Q: What does DFT (r2SCAN) give for a neutral vacancy on the Au sublattice (next to 6 Bi and 2 Rh) in Au2 Bi4 Rh1 (C2/m) (periodic cell with 28 atoms)?
A: The near-Fermi-level density of states (DOS, window half-width ≈ 0.4 eV) is 0.469 states/eV per atom.